DFT results

IrPd2Te6 (space group P-31m), (10-10) surface plane, 6.2 Å film by DFT (r2SCAN) -> density of states within about 0.2 eV of the Fermi level 0.741 states/eV per atom
NaCl-type americium monophosphide by hybrid DFT (HSE06) -> density of states within about 0.2 eV of the Fermi level 0.752 states/eV per atom, spin polarisation near the Fermi level 96.95 %, largest spin moment on one atom 5.953 μB
WPt2Ni, slab model of the (100) surface, about 10 Å thick ({110} on the underlying tetragonal axes) by GAM -> density of states within about 0.2 eV of the Fermi level 0.764 states/eV per atom
Sc2CrC2 (space group C2/m), (001) surface plane, 11.0 Å film by HSE03 -> density of states within about 0.2 eV of the Fermi level 0.491 states/eV per atom
germanium(II) telluride (space group P3m1) by rVV10 -> density of states within about 0.2 eV of the Fermi level 0.112 states/eV per atom
Hf2IrSi2 (space group Immm) by hybrid DFT (HSE06) -> density of states within about 0.2 eV of the Fermi level 0.395 states/eV per atom
Sr3Mg2 (space group P4/mmm), (101) surface plane, 12.3 Å film by BLYP (remark: doubtful) -> density of states within about 0.2 eV of the Fermi level 1.011 states/eV per atom
TiMo (space group Pmmn), (010) surface plane, 7.9 Å film by r2SCAN+rVV10 -> density of states within about 0.2 eV of the Fermi level 1.043 states/eV per atom
MgNb2Ir3 (space group P4/mmm), (101) surface, 11.3 Å film by DFT (LDA) -> density of states within about 0.2 eV of the Fermi level 0.695 states/eV per atom
V4MoIr5 (space group P4/mmm), (101) surface, 5.4 Å film by hybrid DFT (HSE06) -> density of states within about 0.2 eV of the Fermi level 0.584 states/eV per atom
SrAuAg (space group P-6m2), (11-20) surface, 9.4 Å film by DFT (r2SCAN) -> density of states within about 0.2 eV of the Fermi level 0.349 states/eV per atom
Pt2CuZn (space group R-3m), (11-20) surface plane, 8.3 Å film by hybrid DFT (HSE06) -> density of states within about 0.2 eV of the Fermi level 0.325 states/eV per atom
V3PtN (space group C2/m), (100) surface plane, 17.6 Å film by DFT (PBEsol) -> density of states within about 0.2 eV of the Fermi level 0.869 states/eV per atom
SrLaSi3 (space group Cmcm), (001) surface plane, 14.1 Å film by hybrid DFT (HSE06) -> density of states within about 0.2 eV of the Fermi level 0.427 states/eV per atom
Sc6Sn2O (space group Fm-3m) by DFT (r2SCAN) -> density of states within about 0.2 eV of the Fermi level 1.230 states/eV per atom
HfPtSi2 (space group Pmn2_1), (010) surface plane, 5.7 Å film by r2SCAN+rVV10 (remark: doubtful) -> density of states within about 0.2 eV of the Fermi level 0.353 states/eV per atom
Mg5YAg6 (space group P2/m), (001) surface plane, 21.3 Å film by hybrid DFT (HSE06) -> density of states within about 0.2 eV of the Fermi level 0.330 states/eV per atom
LaPdBi2, (101) film, about 8 Å thick (on the ordered crystal's own axes), with Pb for the outermost Bi by HSE12 -> density of states within about 0.2 eV of the Fermi level 0.205 states/eV per atom
Ge3Te4 (space group R-3m), two-dimensional (2D) nanosheet, 2 layers by BEEF-vdW (remark: doubtful) -> density of states within about 0.2 eV of the Fermi level 0.688 states/eV per atom
Rh4NiZn (space group C2/m), (010) surface plane, 3.9 Å film by DFT (LDA) (remark: doubtful) -> density of states within about 0.2 eV of the Fermi level 2.063 states/eV per atom
Ti5RhSb2 (space group I4/mcm), (101) surface plane, 4.6 Å film by hybrid DFT (HSE06) -> density of states within about 0.2 eV of the Fermi level 0.770 states/eV per atom
Ti2AlC (space group R3m), (11-20) surface plane, 7.6 Å film by HISS -> density of states within about 0.2 eV of the Fermi level 0.409 states/eV per atom
HfCuZn (space group P-62m), (10-10) surface plane, 17.5 Å film by hybrid DFT (HSE06) -> density of states within about 0.2 eV of the Fermi level 0.501 states/eV per atom
MgPdGa, slab model of the (10-10) surface, about 8 Å thick (on the ordered crystal's own axes) by DFT (PBEsol) -> density of states within about 0.2 eV of the Fermi level 0.407 states/eV per atom
Ir2ZnGa (space group P4/mmm), (110) surface, 8.5 Å film by hybrid DFT (HSE06) -> density of states within about 0.2 eV of the Fermi level 0.340 states/eV per atom
CoNi3Cu3 (space group R3m), (11-20) surface plane, 6.2 Å film by DFT (PBEsol) -> density of states within about 0.2 eV of the Fermi level 1.097 states/eV per atom, spin polarisation near the Fermi level -67.89 %, largest spin moment on one atom 1.888 μB
ScRh4 (space group I4/m), (110) surface plane, 12.9 Å film by rev-vdW-DF2 -> density of states within about 0.2 eV of the Fermi level 1.330 states/eV per atom
Pd2Ni3GeSi3 (space group Amm2), (010) surface, 16.1 Å film by vdW-DF3-opt2 -> density of states within about 0.2 eV of the Fermi level 0.488 states/eV per atom
Y2Pt2Bi (space group P4/mbm), (100) surface plane, 11.8 Å film by r2SCAN+SOC -> density of states within about 0.2 eV of the Fermi level 0.428 states/eV per atom
Au6Cu7 (space group R-3m), (10-11) surface, 12.6 Å film by r2SCAN+SOC (remark: doubtful) -> density of states within about 0.2 eV of the Fermi level 0.327 states/eV per atom
elemental gallium-III, (110) surface plane, 9.9 Å film by DFT (PBEsol) -> density of states within about 0.2 eV of the Fermi level 0.442 states/eV per atom
Cr8Ru5 (space group R-3m), (10-11) surface plane, 7.9 Å film by mBEEF -> density of states within about 0.2 eV of the Fermi level 1.104 states/eV per atom